Calculated properties

We ran r²SCAN on orthorhombic ZnMgGe (space group #62) and found that its compression modulus is 72 GPa.
When orthorhombic Au₃Pd₄ (space group #71) is calculated with r²SCAN, the compression modulus is 172 GPa.
When tetragonal GaInCu₂S₄ (space group #121) is calculated with r²SCAN, the compression modulus is 80 GPa.
When monoclinic VMn₇Ba₁₆O₃₂ (space group #12) is calculated with r2SCAN+U, the compression modulus is 104 GPa.